the Σ21 (4-21)[11-2] symmetric tilt grain boundary in fcc Ag
functional: RPBE
remark: the same calculation in r2SCAN missed its lab check
γGB: 0.396 J/m^2

threefold-coordinated Si atom bonded to two Ge and one O close to the interface between a HfO₂/SiO₂ bilayer and Si₀.₇₅Ge₀.₂₅(001) epitaxially strained to Si, 0.4 Å into the Si0.75Ge0.25 from interface 4, the lower (001) face of Si0.75Ge0.25 against SiO2, total charge 0, reaction: among the atoms of Si-Cl + H2O, a step that breaks Si-Cl and forms Si-O, Hf-Cl and Cl-H
functional: RPBE
remark: one path at one site in one model; a more direct path may be much lower; not checked against measurements
energy of the transition state with respect to a lone neutral passivated site and a free H₂O molecule: 1.12 eV

indium gallium oxide (amorphous, 3 In per 1 Ga), In atom (bonded to 6 O; 3.73 Å from the defect) at interstitial H (charge +1; as a hydroxyl; nearest metals In at 2.4 Å, Ga at 2.6 Å, In at 2.7 Å, In at 2.9 Å and Ga at 3.2 Å)
functional: LAK on r2SCAN geometries
remark: such values missed their lab check, which had only other elements; a learned potential made the glass
C_Q (e²qQ/h) of ¹¹⁵In: -238 MHz

Mg in place of one Ru atom 4.2 Å below the Ru(0001) surface
functional: BEEF-vdW on rescaled rev-vdW-DF2 geometries
remark: the same calculation in rev-vdW-DF2 missed its lab check on pure metals
Mg-for-Ru substitution energy vs. solid magnesium and ruthenium: 0.57 eV

rutile TiO₂ with 1 Mg_Ti and 1 V_O per 8-f.u. cell, lowest-energy config. found, (110) film, -2% biaxial strain, SG Cm, ideal rutile axes a ≤ b, single-domain, 0 K, const. strain
functional: GGA-PBEsol
remark: the same calculation in r2SCAN+rVV10 missed its lab check; for one orientation of the dopants; the cell is polar, so this may be a frozen ferroelectric's response; undoped rutile TiO2 comes out much too soft
lowest principal static dielectric constant: 31.7
second-largest eigenvalue of the total (electronic + ionic) dielectric tensor: 43.9
static relative permittivity εr (maximum principal value): 77.4

Ni₂Si (space group Pnma, No. 62), (001) surface plane, outer planes as cut: Ni/Ni/Si/Ni at depths of 0.0/0.9/1.2/1.9 Å, axes: 5.0 × 3.7 × 7.0 Å
functional: rev-vdW-DF2
remark: not checked against measurements
E_surf (at mid-range chemical potentials): 2.73 J/m^2
E_surf (Si-poor limit): 2.55 J/m^2
E_surf (Si-rich limit): 2.91 J/m^2

dissociation of AlCl₃(OH₂) into AlCl₂(OH₂) and Cl in the gas phase
functional: ωB97M-V//ωB97X-D3(BJ)
remark: not checked against measurements
BDE at 0 K: 5.33 eV

LaOsGe₃ (space group I4mm, No. 107), relaxed using the r2SCAN functional
functional: r2SCAN + spin-orbit coupling
⟨vF⟩: 5.38 ×10⁵ m/s

the reaction SiHCl3* → SiCl3* + H* on Si-terminated CoSi2(111)
functional: harmonic transition-state theory on optB88-vdW//rev-vdW-DF2
remark: the same calculation in rev-vdW-DF2 missed its lab check on barriers
log₁₀ of the forward rate constant kf (s⁻¹) at 200 °C: 5.7
log₁₀ of the forward rate constant kf (s⁻¹) at 300 °C: 6.9
log₁₀ of the forward rate constant kf (s⁻¹) at 400 °C: 7.7
log10 kb (s⁻¹ per site, unit coverages) at 300 °C: -0.2
log10 of the probability of reaction per surface impingement from the gas at 300 °C: -5.1

a-InGaZnO₄ model prepared by cooling at 270 K/ps, Ga atom (bonded to 4 O; 3.56 Å from the defect) at interstitial H (charge +1; as a hydroxyl; nearest metals Ga at 2.3 Å, Zn at 2.5 Å, Zn at 2.6 Å, Ga at 2.6 Å and Zn at 2.8 Å)
functional: r²SCAN
remark: not checked against measurements; a learned potential made the glass; includes a lasting rearrangement of the glass; without the cell's charged background, about 0.2 eV higher per unit of positive charge; with the core hole its sign may differ
ΔEB(Ga 1s, initial state) with respect to the pristine-film Ga average: 0.13 eV
defect-induced initial-state shift in the Ga 1s binding energy of the same atom: 0.41 eV

TiN (space group Fm-3m, No. 225), [010] step on the (100) surface, non-reconstructed, one atomic layer in height
functional: r2SCAN+rVV10 on rescaled PBEsol geometries
remark: this method missed its lab check
E_step per unit length (extrapolated to L → ∞ from terrace widths L = 4.2–12.6 Å): 239.8 meV/Å

h-BN-like Al₀.₆₇Sc₀.₃₃N with 8.33% B substitution on the cation sublattice, layers constrained to be planar, fully relaxed, single Al₂₈Sc₁₆B₄N₄₈ SQS
functional: GGA-PBEsol
remark: not checked against measurements
a-axis lattice constant: 3.368 Å
c-axis lattice constant: 4.387 Å

fcc Rh symmetric tilt Σ5 (310)/[001] GB with O solute, one segregated atom for every 0.91 nm² of boundary
functional: r²SCAN
remark: this method missed its lab check
solute trapping energy at the most stable trap site relative to an interstitial site in bulk Rh, negative if trapped: -1.35 eV

model native oxide of Cu: Cu₂O(100), bridging OH coverage 5.6 per nm², reaction HfCl4 → HfCl3* + Cl* at a full inhibitor layer of butanethiol (bound by BuSH + OH* → C4H9S* + H2O; 5.6 per nm²), surface cell area 1.43 nm²
functional: optB88-vdW//r2SCAN+rVV10
remark: not checked against measurements; from a constrained structure, not a true saddle
transition-state energy relative to the separated reactants: 3.81 eV
ΔE‡ (from the adsorbed state): 4.25 eV
shift of the transition-state energy by the inhibitor, inhibited less uninhibited surface, each at its best site: 4.80 eV

Sb-doped antipolar orthorhombic Pbca Hf₀.₅Zr₀.₅O₂ with 6.25% Sb on the cation sites and 1.56% charge-compensating O vacancies on the O sites, fully relaxed, single Hf₁₅Zr₁₅Sb₂O₆₃ SQS
functional: GGA-PBEsol
remark: not checked against measurements
shortest lattice parameter of the pseudocubic cell: 5.016 Å
bpc (apc ≤ bpc ≤ cpc): 5.084 Å
largest pseudocubic lattice parameter: 5.253 Å

amorphous SiO2 with 4.1 OH per nm², reaction O-[C3H9Si]* + MoF6 → O-MoF5* + [C3H9Si]F at a full inhibitor layer of (dimethylamino)trimethylsilane (bound by SiMe3(NMe2) + H* → SiC3H9* + C2H7N; 2.8 per nm²), less one molecule per cell,, 1.45 nm² cell
functional: rev-vdW-DF2//r2SCAN+rVV10
remark: not checked against measurements; one patch of a glass that a learned potential made; the separated products may be too high; the slab has a lower form
ΔE, separated reactants → separated products: 0.00 eV

tetragonal (P42/nmc) HfO2 with Gd on 12.5% of the cation sites and compensating vacancies on 3.12% of the O sites, stress-free, one quasi-random Hf28Gd4O62 cell
functional: r²SCAN
remark: not checked against measurements; the tetragonal cell is distorted, and is tetragonal only on average
shortest lattice parameter of the pseudocubic cell: 5.133 Å
bpc (apc ≤ bpc ≤ cpc): 5.134 Å
largest pseudocubic lattice parameter: 5.154 Å

glassy SiO_x at x = 1.75 (Si₄₀O₇₀ structural model), one Ar atom
functional: PBE0-D3(BJ) on r2SCAN+rVV10 geometries
remark: not checked against measurements; the glass is a bond-switching model
binding energy at the deepest site in the host (free gas as zero, negative if bound, median across 5 cells): -0.24 eV

hafnium-doped wurtzite AlN (6.25% of the cation sites) with 2.08% compensating cation vacancies, fully relaxed, single Al₄₄Hf₃N₄₈ SQS
functional: r2SCAN+rVV10
(Z*11 + Z*22)/2 of Al, mean, with axis 3 along c: 2.56 e
average Born effective charge of Al along the c axis: 2.71 e
(Z*11 + Z*22)/2 of Hf, mean, with axis 3 along c: 3.49 e
average Born effective charge of Hf along the c axis: 4.00 e
(Z*11 + Z*22)/2 of N, mean, with axis 3 along c: -2.56 e
average Born effective charge of N along the c axis: -2.73 e

tetragonal SnO, v_Sn center, charge -2, atom: Sn with 4 O at 2.12 to 2.33 Å, 3.5 Å from the defect
functional: PBEsol ΔSCF on r2SCAN geometries
remark: such values missed their lab check, which had only other elements
Sn 3d binding energy shift with respect to the pristine bulk: -0.60 eV

rutile TiO₂ supercell (8 formula units) with 2 Ga and 1 Mo substituting for Ti atoms, most stable configuration found, fully relaxed cell, orthorhombic Imm2
functional: HSE06 on r2SCAN+rVV10 geometries
remark: not checked against measurements
computed electronic band gap: 3.06 eV

AlCl3 adsorbed on bare hexagonal La2O3(0001), coverage 0.83 per nm², intact
functional: RPBE-D3//r2SCAN+rVV10
remark: not checked against measurements
Ead referenced to 0.5 Al₂Cl₆: -2.35 eV

AlH₂Cl* dissociation to AlHCl* + H* at the (111) surface of iridium
functional: RPBE//rev-vdW-DF2
remark: this method puts whole depositions too far uphill; a bond is so stretched that an adsorbate may be little more than its pieces
reaction energy at infinite separation of the adsorbed species: 0.06 eV

the gas-phase dissociation Se(SH)2⁻ → Se(SH)⁻ + SH
functional: ωB97M-V//ωB97X-D3(BJ)
remark: not checked against measurements
dissociation energy at 0 K: 1.32 eV

V_O–H complex near the a-HfO₂/a-SiO₂ interface, a-HfO₂ side of interface 1, d = 0.3 Å
functional: r²SCAN
remark: one site in one model; a lower structure may be missing; not checked against measurements
energy to release H to an interstitial site 4.0 Å into amorphous SiO₂, Fermi level at mid-gap of amorphous HfO₂: 1.70 eV

H-capped In₀.₅Ga₀.₅P(001)-2×2, reaction SiH4(g) + H* → SiH3* + H2(g) (exchange with a surface group; the molecule's H atom bonds to the surface group's H atom, and the rest of the molecule stays on the surface) at a surface P atom, dimers with one H each, 1.28 nm² simulation cell
functional: ωB97M-V//r2SCAN+rVV10
remark: not checked against measurements; one random arrangement of the alloy
E_ads of the unreacted molecule (negative = bound): -0.34 eV
energy of reaction between isolated reactants and isolated products: 0.27 eV
energy of reaction from isolated reactants to adsorbed products, before any product desorbs: 0.17 eV
energy needed to release the adsorbed product into the gas phase: 0.10 eV

wurtzite Al0.67Sc0.33N with In on 12.5% of the cation sites, stress-free, one quasi-random Al26Sc16In6N48 cell
functional: r2SCAN+rVV10
volume per cation site: 24.18 Å^3
c/a lattice parameter ratio: 1.539
ū (cell-averaged internal parameter): 0.3936

CH₃C(O)CC(CH₂)O* dissociation to CH₃C(O)CC(CH)O* + H* at the (110) surface of molybdenum
functional: r2SCAN+rVV10//rev-vdW-DF2
remark: not checked against measurements
reaction energy at infinite separation of the adsorbed species: -0.36 eV

first-order saddle point on the gas-phase protolysis pathway from MoO₂I₂ + N₂H₄ to MoO₂(NH₂NH)I + HI, step 2 of 2 on the singlet surface
functional: ωB97X-D3(BJ)
abs(ν_imag): 526 cm-1
sum of Hirshfeld atomic charges Σq over the fragment from reactant 1: -0.26 e

Rh self-diffusion along the coincidence interface of Rh(111) with Al-terminated α-Al2O3(0001), periodic interface cell with 3:1 surface cells, 30° between the lattices, Al₂O₃ strain -2.2% × -2.2%
functional: GGA-PBEsol
remark: the same calculation in r2SCAN missed its lab check; an idealized interface; the cell's two interfaces act on each other across the thin layer
Rh monovacancy formation energy: 1.11 eV
Rh self-interstitial atom formation energy: 3.33 eV

(001) face of bare monoclinic WO₃, ordered monolayer of the carboxylic acid C7H6O2 (R-COOH → RCOO* + H*, R = phenyl, H* on a surface anion), Γ = 1.84 molecules nm⁻², 1/cell
functional: rev-vdW-DF2
remark: this kind of calculation missed its lab check; such changes were mostly too negative; protons moved, so the layer isn't quite the equation's product
work function shift relative to the uncoated surface, from the vacuum potential step in the absence of band bending: -1.77 eV

Al₂O₃ film on the Al₀.₂₅Ga₀.₇₅N(0001) substrate, Ga atom (bonded to 3 N at 2.02 to 2.04 Å and 1 Al at 2.61 Å; 1.5 Å from the defect's centre; 0.7 Å into the Al0.25Ga0.75N from the interface at the Ga face (0001) of Al0.25Ga0.75N) at an O vacancy (charge 0; 0.8 Å into the amorphous Al2O3 from the interface at the Ga face (0001) of Al0.25Ga0.75N) in a stack
functional: HSE06 ΔSCF
remark: atoms' shifts narrowly missed their lab check; one small model of the interface; the glass has partly ordered
Ga 2p BE shift (reference: mean line position inside defect-free Al₀.₂₅Ga₀.₇₅N): -0.55 eV